First-principles data

Al₃CuRh₂ in P2/m, #10; HSE06 hybrid DFT (remark: doubtful: the cells may differ in a second way, such as a distortion that only some of them made, so their differences needn't come from the stated change); density of states within about 0.4 eV of the Fermi level 0.309 states/eV per atom
GaScO₃ in C2/c, #15, (001) face, 7.9 Å thick layer; r2SCAN meta-GGA; surface energy 1.5 J/m2
CuUBa₂O₆ in I4/m, #87, (100) face, 8.5 Å thick layer; r2SCAN meta-GGA; electron affinity 4.0 eV
Np₂Na₆O₇N in Cmmm, #65, near configuration; MACE-MPA-0+D3(BJ) (machine-learned potential); interaction energy of the pair (negative for attraction) -0.007 eV